First-principles data

TlInO2 in Ima2
functional: MACE-MPA-0 (machine-learned potential)
formation energy per atom: -1.3 eV per atom

cubic AlFe3 in Fm-3m, uniaxial strain ε = -3.6% along [111]
functional: MEAM (force field)
average volume per atom: 12 Å³/atom